Task: estimate the PBEsol result for the A-type step on the (111) surface of Co (Fm-3m) (non-reconstructed (335) vicinal slab, 1 ML step height, 7.8 Å terrace width).
Answer: E_step(unrelaxed) − E_step(relaxed) per step period 29 meV, excess broken bonds over the flat terrace per repeat unit of the step edge (bond length ≤ 2.94 Å) 2, step-edge repeat length 2.45 Å and h_step 2.00 Å

Task: estimate the PBEsol result for the [001]-oriented step edge on the (110) face of WSi₂ (C11b structure, unreconstructed, one layer high, from the vicinal (320) surface with terraces 11.3 Å wide).
Answer: E_step(unrelaxed) − E_step(relaxed) per step period 154 meV, excess broken bonds over the flat terrace per repeat unit of the step edge (bond length ≤ 3.13 Å) 6, step-edge repeat length 7.82 Å and h_step 2.27 Å